* CaLa2Cu2O6 in I4/mmm, (101) surface, 3.7 Å film: r2SCAN+D3(BJ) density of electronic states g(E) within roughly 0.2 eV on either side of the Fermi level 0.421 states/eV per atom
* tetragonal TiGeO4 in I41md, tetragonal, neutral Ti monovacancy, periodic cell with 48 atoms: WC (remark: doubtful: the moment doesn't fit the electron count, so bands are partly filled on this k-mesh) net spin magnetic moment per cell 2.265 Bohr magnetons, largest atomic spin magnetic moment 0.665 Bohr magnetons
* monoclinic lithium nickel copper oxide Li2NiCuO4 in P2/m, monoclinic, substitutional Pt on the Ni site, 1 out of 4: PBEsol density of electronic states g(E) within roughly 0.4 eV on either side of the Fermi level 0.208 states/eV per atom
* ScInMnSe3 in Cmcm: PBEsol+DMFT (remark: not the ground state) largest persistent d-electron local moment in the paramagnet 4.098 Bohr magnetons, highest instantaneous on-site magnetic moment of the d electrons 4.179 Bohr magnetons
* monoclinic Y4Lu4C3N in C2/m, monoclinic: r²SCAN mean interatomic distance between yttrium and its 3 nearest neighbouring atoms 2.461 Å, mean interatomic distance between lutetium and its 3 nearest neighbouring atoms 2.404 Å
* tetragonal strontium platinum zinc germanide Sr2PtZn3Ge4 in P-4m2, tetragonal, neutral Ge on the Zn site (5-fold site), periodic cell with 30 atoms: HSE06 density of electronic states g(E) within roughly 0.4 eV on either side of the Fermi level 0.254 states/eV per atom
* monoclinic HfZrGe2O8 in Pm, monoclinic, neutral H at an interstitial site, supercell size: 24 atoms, reference: pure elements: PBEsol E_f 0.9 eV
* tetragonal intermetallic Ir8Pt in I4/mmm, tetragonal, neutral O at an interstitial site, supercell of 27 atoms, under iridium-rich conditions: MACE-MPA-0 (machine-learned potential) E_f 2.8 eV
* ScCu2Ag3 in Imm2: PET-MAD-S 1.6 (machine-learned potential) ΘD (elastic) 293.3 K
* Ta2NbWS8 in P3m1: LDA density of electronic states g(E) within roughly 0.4 eV on either side of the Fermi level 0.515 states/eV per atom
* monoclinic intermetallic Ni3Cu4(001) surface in C2/m, monoclinic, d_slab = 15.6 Å: PBEsol workfunction 4.5 eV
* Yb2Ni4AsP3 in Amm2: HISS calculated energy gap 0.0 eV
* HfW3C4 in C2/m, (010) surface, 4.7 Å film: MACE-MPA-0 (machine-learned potential) specific surface energy 2.4 J m⁻²
* La4AgAl in P4/mmm, (101) surface, 10.9 Å film: PBEsol specific surface energy 1.0 J m⁻²
* MgHgZn2Te4 in R3m, In substituting for Zn (site 2 of 2), 1 in 8: PBEsol+D3 (remark: doubtful: it includes the strain energy of another functional's geometry) ΔE_sub 0.5 eV
* trigonal zirconium tantalum aluminum carbide Zr2Ta2AlC3 in P3m1, trigonal, neutral Ta on the Zr site (site 2 of 4), supercell size: 48 atoms, reference: pure elements: HSE06 (remark: doubtful: it includes the strain energy of another functional's geometry) E_f 0.2 eV
* BiSbSe3, sheet: HSE06@PBE conduction band minimum below the vacuum level 4.8 eV
* trigonal AlSiCN in P3m1, trigonal, substitutional vanadium on the Si site, 1 out of 18: MACE-MPA-0+D3(BJ) (machine-learned potential) ΔE_sub 2.3 eV
* tetragonal intermetallic Ga6Sn in P4/nbm, tetragonal: WC (remark: doubtful: it includes the strain energy of another functional's geometry) ΔEf 0.0 eV per atom
* zero-dimensional perovskite Cs4PbBr6 in R-3c, rhombohedral, substitutional Cu on the Pb site, 1 out of 4: optPBE-vdW (remark: doubtful: it includes the strain energy of another functional's geometry) ΔE_sub 2.6 eV
* V2Pd5 in C2/c: r²SCAN density of electronic states g(E) within roughly 0.4 eV on either side of the Fermi level 0.898 states/eV per atom, spin polarization near the Fermi level 34.17 %, largest atomic spin magnetic moment 1.693 Bohr magnetons
* rhombohedral CdZn2S2Se(11-20) surface in R3m, rhombohedral, d_slab = 9.8 Å: r²SCAN conduction band minimum below the vacuum level 3.8 eV
* tetragonal intermetallic NbV5W4(101) surface in P4/mmm, tetragonal, d_slab = 12.0 Å: PBEsol workfunction 4.0 eV
* monoclinic intermetallic Co3PdNi6(010) surface in P21/m, monoclinic, d_slab = 3.5 Å: HISS net magnetization 1.2 Bohr magnetons per atom